According to DFT (r2SCAN), an O atom (bonded to 1 In, 1 Ga and 1 Zn; 2.48 Å from the defect) at an O vacancy holding one H (charge -1; as H on metal; the missing O was bonded to 1 In, 1 Ga and 2 Zn; nearest metals Zn at 1.6 Å, Zn at 1.9 Å, Ga at 2.2 Å, In at 2.6 Å and Ga at 3.0 Å) in amorphous phase of InGaZnO4 (3 K/ps quench) (remark: such values missed their lab check; a learned potential made the glass; metals trap two of the electrons, and in HSE06 such forms are almost never as stable as charge +1) has a ¹⁷O quadrupolar coupling constant C_Q of 4.61 MHz and a quadrupole asymmetry parameter η of 0.74.

At the DFT (r2SCAN) level, an O atom (bonded to 1 In, 1 Ga and 1 Zn; 3.57 Å from the defect) at an O vacancy (charge +2; the missing O was bonded to 1 In, 1 Ga and 1 Zn; nearest metals Zn at 2.2 Å, In at 2.2 Å, Ga at 2.3 Å, Zn at 3.3 Å and In at 3.4 Å) in amorphous InGaZnO_x (In/Ga/Zn molar ratio 4/2/3) (remark: such values missed their lab check; a learned potential made the glass) shows a ¹⁷O quadrupolar coupling constant C_Q of 2.73 MHz and a quadrupole asymmetry parameter η of 0.68.

According to HSE06 on r2SCAN geometries, an O atom (bonded to 2 In and 2 Zn; 3.54 Å from the defect) at an O vacancy holding one H (charge +1; as H on metal; the missing O was bonded to 3 In; nearest metals In at 2.0 Å, In at 2.3 Å, In at 2.5 Å, Zn at 3.6 Å and In at 3.7 Å) in amorphous InGaZnO_x (In/Ga/Zn molar ratio 3/1/2) (remark: such values missed their lab check; a learned potential made the glass) has a ¹⁷O quadrupolar coupling constant C_Q of 3.71 MHz.

At the LAK on r2SCAN geometries level, an O atom (bonded to 2 In, 1 Ga and 1 Zn; 3.84 Å from the defect) at an O vacancy (charge 0; the missing O was bonded to 1 In and 2 Ga; nearest metals Ga at 1.2 Å, In at 1.9 Å, Ga at 2.1 Å, Ga at 3.3 Å and Zn at 3.4 Å) in amorphous InGaZnO_x (In/Ga/Zn molar ratio 2/1/2) (remark: such values missed their lab check; a learned potential made the glass; it may ionize in a larger cell) shows a ¹⁷O quadrupolar coupling constant C_Q of 3.02 MHz.